{"formula": "CaFeH₆Mg", "sg": "F4̄3m, cubic", "case": "ε_biax = -1.5% in the (110) plane", "xc": "DFT-PBEsol", "remark": "without LO-TO splitting", "highest optical phonon frequency at Γ [cm^-1]": 1823}